Calculated properties

Ge1 Na1 Se3 V1 (P21/m, No. 11)
functional: HSE06
calculated direct band gap: 0.21 eV

Co3 Cs2 N24 (P21/c, No. 14)
functional: HSE06
calculated direct band gap: 3.57 eV

boron bromide (P63/m, No. 176)
functional: HSE06
calculated direct band gap: 5.18 eV
calculated band gap with SOC: 4.78 eV

C18H13NO4 (P-1, No. 2)
functional: HSE06
calculated direct band gap: 3.69 eV
calculated band gap with SOC: 3.65 eV

Ir1 Ni1 O6 Sr3 (R-3c, No. 167)
functional: HSE06
calculated direct band gap: 1.46 eV

FeSc2PuO8 (Cmmm)
functional: r²SCAN+U
calculated direct band gap: 1.54 eV
calculated band gap with SOC: 1.38 eV

Ag1 Al1 Ge1 Se4 (I-4, No. 82)
functional: HSE06
calculated direct band gap: 2.51 eV
calculated band gap with SOC: 2.45 eV
observed: Ag1 Al1 Ge1 Se4 (phase not stated): band gap = 2.02 eV

C7H12ClNO6 (P-1, No. 2)
functional: HSE06
calculated direct band gap: 4.02 eV
calculated band gap with SOC: 4.02 eV